We ran r²SCAN+U on Cu1 Ge1 Mn1 Na1 O4 [I-4, no. 82] and found that its ΔHf is -1.7 eV atom⁻¹.
When ScZr2NbFe8 intermetallic [P-4m2, no. 115] (double counting: fixed, bands: r2scan, kelvin: 600) is calculated with r²SCAN+DMFT at 600 K with a fixed double counting, paramagnetic, the DMFT gap in the paramagnetic phase is 0.0 eV.
We ran DFT-r2SCAN on the strontium silver fluoride Sr2AgF7 [P2_1, no. 4] and found that its cell volume per atom is 14 Å^3/atom.
We ran DFT-r2SCAN on the ruthenium tungsten rhenium oxide Ru2WReO8 [Pnn2, no. 34] and found that its bulk modulus B0 is 244 GPa.
When Bi1 Sb2 Se5 [C2/m, no. 12] is calculated with r²SCAN+rVV10, the ΔHf is -0.3 eV atom⁻¹.
We ran r²SCAN with independent particles and HSE06's gap, where absorption reaches 1 per μm on the aluminum vanadium oxide Al2VO4 [I-42d, no. 122] (gap: HSE06, wavelength: 589, thickness: 500) (remark: 0.96 eV above the gap) and found that its photon energy at which the absorption coefficient reaches 1 μm⁻¹ is 3.42 eV.
When the bismuth ruthenium oxide BiRuO4 [Pna2_1, no. 33] is calculated with DFT-r2SCAN, the calculated density is 8.18 g cm⁻³, the energy above the lowest-energy combination of other phases is 7 meV per atom and the cohesive energy per atom is 4.52 eV atom⁻¹.
We ran DFT-r2SCAN on the (110) B2 Mo2 O9 surface [Pm, no. 6] (remark: may be polar) and found that its surface energy per unit area is 0.4 J m-2.
When the thallium iron oxide TlFeO2 [R32, no. 155] is calculated with r²SCAN+U, the magnetic moment is 0.0 Bohr magnetons per atom.
When Mg3BiAs2P [P3m1] is calculated with r²SCAN+rVV10, the ΔHf is -0.4 eV atom⁻¹.
When Cr1 Cs1 Fe1 O9 P1 Tl1 V1 [C2/m, no. 12] is calculated with r²SCAN+U, the ΔHf is -2.2 eV atom⁻¹.
We ran DFT-HSE06 on calcite-type aluminum orthoborate and found that its calculated electronic band gap is 8.0 eV.